Simulation summary

With HSE06//r2SCAN+rVV10, we obtain for the removal of one surface atom as H2O(g) on HBr-covered tetragonal SrTiO3(001), SrO-terminated, at 9.9 HBr per nm², starting from the bare surface (1.21 nm² supercell) (remark: not checked against measurements; a lower structure may exist; a rebuilt layer, which a real surface needn't reach; an upper bound) a ΔE_rem (minimum over sites found, any ligands supplied by the surface) of 1.45 eV.
Calculations on the removal of one surface atom as SiF4(g) on restructured α-cristobalite-phase SiO2(101) with NH2 present, following replacement of 4.9 NH2 per square nanometre by F (1.63 nm² supercell) with HSE06//r2SCAN+rVV10 (remark: not checked against measurements; a rebuilt layer, which a real surface needn't reach; an upper bound; the surface is metastable, as it has a lower form) yield a ΔE_rem (minimum over sites found, any ligands supplied by the surface) of 7.21 eV.
Calculations on the removal of one surface atom as WO2F2(g) on half-monolayer (2×1)-O structure on W(110), with O in threefold-coordinated hollows, after adsorbing F at an areal density of 21.2 × 10¹⁴ cm⁻² (1.13 nm² supercell) with r2SCAN+rVV10 (remark: not checked against measurements; a rebuilt layer, which a real surface needn't reach; an upper bound) yield a ΔE_rem (minimum over sites found, any ligands supplied by the surface) of 2.63 eV.
With rev-vdW-DF2//r2SCAN+rVV10, we obtain for the removal of one surface atom as IrF4(g) on initially bare Ir(100), after adsorbing 10.2 F per nm² (1.18 nm² cell) (remark: not checked against measurements; an upper bound) a ΔE_rem (minimum over sites found, any ligands supplied by the surface) of 4.19 eV.
With r2SCAN+rVV10, we obtain for the removal of one surface atom as AgO(g) on initially clean Ag(111) after adsorption of 27.8 O atoms per nm² (0.86 nm² supercell) (remark: not checked against measurements; a rebuilt layer, which a real surface needn't reach; an upper bound; the slab may be too thin) a ΔE_rem (minimum over sites found, any ligands supplied by the surface) of 4.78 eV.
Calculations on the removal of one surface atom as GeCl(g) on Ge(110), with one H on each top Ge atom, after replacing 0.7 H per nm² by Cl (1.36 nm² cell) with rev-vdW-DF2//r2SCAN+rVV10 (remark: not checked against measurements; an upper bound) yield a ΔE_rem (minimum over sites found, any ligands supplied by the surface) of 3.89 eV.
Calculations on the removal of one surface atom as HfBr4(g) on (-111) surface of monoclinic HfO2, bare at first, after ligand exchange of 6.9 O per nm² at a ratio of 2 Br per O (1.31 nm² supercell) with r2SCAN+rVV10 (remark: not checked against measurements; a rebuilt layer, which a real surface needn't reach; an upper bound) yield a ΔE_rem (minimum over sites found, any ligands supplied by the surface) of 0.60 eV.
With r2SCAN+rVV10, we obtain for the removal of one surface atom as CH4(g) on 4H-SiC(11-20) with 7.5 H per nm² adsorbed onto the initially bare surface (1.07 nm² supercell) (remark: not checked against measurements; an upper bound) a ΔE_rem (minimum over sites found, any ligands supplied by the surface) of 4.88 eV.
With r2SCAN+rVV10, we obtain for the removal of one surface atom as GeF4(g) on GeO2(110) (rutile, fluorinated, initial terminal F: 5.6 nm⁻², initial bridging F: 5.6 nm⁻², HF adsorbed: 1.9 nm⁻²) (1.07 nm² supercell) (remark: not checked against measurements; an upper bound; sensitive to the slab's thickness) a ΔE_rem (minimum over sites found, any ligands supplied by the surface) of 2.66 eV.
Calculations on the removal of one surface atom as NbBr5(g) on initially clean Nb(110) after adsorption of 13.0 Br atoms per nm² (0.92 nm² supercell) with RPBE//r2SCAN+rVV10 (remark: not checked against measurements; a rebuilt layer, which a real surface needn't reach; an upper bound) yield a ΔE_rem (minimum over sites found, any ligands supplied by the surface) of -1.34 eV.
With RPBE//r2SCAN+rVV10, we obtain for the removal of one surface atom as Ru(g) on initially clean Ru(10-10) after adsorption of 4.4 F atoms per nm² (0.92 nm² supercell) (remark: not checked against measurements; an upper bound; its electronic state is in doubt; r2SCAN+rVV10's magnetism here may be an artefact) a ΔE_rem (minimum over sites found, any ligands supplied by the surface) of 6.72 eV.
Calculations on the removal of one surface atom as PdCl2(g) on initially clean Pd(100) after adsorption of 19.8 Cl atoms per nm² (1.21 nm² supercell) with r2SCAN+rVV10 (remark: not checked against measurements; a rebuilt layer, which a real surface needn't reach; an upper bound; its electronic state is in doubt; r2SCAN+rVV10's magnetism here may be an artefact) yield a ΔE_rem (minimum over sites found, any ligands supplied by the surface) of 3.77 eV.
With RPBE//r2SCAN+rVV10, we obtain for the removal of one surface atom as NO(g) on initially bare cubic TaN(100), after adsorbing 10.4 O per nm² (0.77 nm² cell) (remark: not checked against measurements; a lower structure may exist; a rebuilt layer, which a real surface needn't reach; an upper bound; r2SCAN+rVV10's magnetism here may be an artefact; the slab may be too thin; the starting surface has a lower form) a ΔE_rem (minimum over sites found, any ligands supplied by the surface) of 7.16 eV.
Calculations on the removal of one surface atom as ZrF4(g) on initially bare (100) surface of ZrN after replacing 9.5 N per nm² with 3 F each (0.84 nm² supercell) with RPBE//r2SCAN+rVV10 (remark: not checked against measurements; a rebuilt layer, which a real surface needn't reach; an upper bound; its electronic state is in doubt) yield a ΔE_rem (minimum over sites found, any ligands supplied by the surface) of 0.52 eV.
Calculations on the removal of one surface atom as SiF(g) on partially F-substituted Si(100)-(2×1):Br (one Br per dimer atom, 3.4 Br nm⁻² exchanged for F) (1.18 nm² supercell) with rev-vdW-DF2//r2SCAN+rVV10 (remark: not checked against measurements; an upper bound) yield a ΔE_rem (minimum over sites found, any ligands supplied by the surface) of 5.59 eV.
With RPBE//r2SCAN+rVV10, we obtain for the removal of one surface atom as WO2F2(g) on initially bare monoclinic WO3(001), after replacing 1.8 O per nm² by 2 F each (1.08 nm² cell) (remark: not checked against measurements; an upper bound) a ΔE_rem (minimum over sites found, any ligands supplied by the surface) of 0.74 eV.
Calculations on the removal of one surface atom as Cu(g) on initially bare Cu(100), after adsorbing 1.0 S per nm² (1.01 nm² cell) with r2SCAN+rVV10 (remark: not checked against measurements; an upper bound) yield a ΔE_rem (minimum over sites found, any ligands supplied by the surface) of 4.97 eV.
With r2SCAN+rVV10, we obtain for the removal of one surface atom as AlBr(g) on initially clean Al(100) after adsorption of 0.8 Br atoms per nm² (1.27 nm² supercell) (remark: not checked against measurements; an upper bound) a ΔE_rem (minimum over sites found, any ligands supplied by the surface) of 2.52 eV.
With r2SCAN+rVV10, we obtain for the removal of one surface atom as Rh(g) on initially bare Rh(100), after adsorbing 27.9 H per nm² (1.15 nm² cell) (remark: not checked against measurements; an upper bound; r2SCAN+rVV10's magnetism here may be an artefact) a ΔE_rem (minimum over sites found, any ligands supplied by the surface) of 7.80 eV.
Calculations on the removal of one surface atom as ZrF4(g) on F-modified monoclinic ZrO2(001) carrying 7.5 bridging F per nm², after each of 0.9 O per nm² was replaced by 2 F (1.07 nm² supercell) with rev-vdW-DF2//r2SCAN+rVV10 (remark: not checked against measurements; a rebuilt layer, which a real surface needn't reach; an upper bound) yield a ΔE_rem (minimum over sites found, any ligands supplied by the surface) of 4.19 eV.
With RPBE//r2SCAN+rVV10, we obtain for the removal of one surface atom as Ta(g) on bare Ta(110) (0.92 nm² cell) (remark: not checked against measurements; an upper bound) a ΔE_rem (minimum over sites found, any ligands supplied by the surface) of 8.85 eV.
Calculations on the removal of one surface atom as SiBr3(g) on Si0.5Ge0.5(100) with the buckled-dimer p(2×2) reconstruction, originally bare, with an adsorbed Br density of 13.1 atoms nm⁻² (1.23 nm² supercell) with HSE06//r2SCAN+rVV10 (remark: not checked against measurements; a rebuilt layer, which a real surface needn't reach; an upper bound; one random arrangement of the alloy) yield a ΔE_rem (minimum over sites found, any ligands supplied by the surface) of 1.70 eV.
Calculations on the removal of one surface atom as Au(g) on initially clean Au(111) after adsorption of 6.9 Cl atoms per nm² (0.87 nm² supercell) with RPBE//r2SCAN+rVV10 (remark: not checked against measurements; a rebuilt layer, which a real surface needn't reach; an upper bound) yield a ΔE_rem (minimum over sites found, any ligands supplied by the surface) of 2.35 eV.
With r2SCAN+rVV10, we obtain for the removal of one surface atom as H2O(g) on hydroxylated hexagonal La2O3(0001) (rearranged, surface OH) with 5.0 HCl/nm² adsorbed (1.20 nm² supercell) (remark: not checked against measurements; a rebuilt layer, which a real surface needn't reach; an upper bound) a ΔE_rem (minimum over sites found, any ligands supplied by the surface) of 1.88 eV.